Computed values

a free-standing (010) film of 6 cation layers cut from polar orthorhombic (Pca21) ZrO2, polar axis c, with 4 H2O taken up on each face per 27 Å² cell by r²SCAN+rVV10 (remark: not checked against measurements; some molecules are loosely bound and turn easily; sensitive to the arrangement of H; the k-mesh can miss a band edge) → ionisation potential referenced to the higher of the two faces' vacuum levels 7.75 eV, depth of the valence band maximum below the lower of the two surface vacuum levels 6.29 eV, electron affinity Eea of the termination with the higher vacuum energy 3.30 eV, electron affinity (E_vac − EC), lower-E_vac surface 1.84 eV, calculated band gap Eg (counting any surface states) 4.5 eV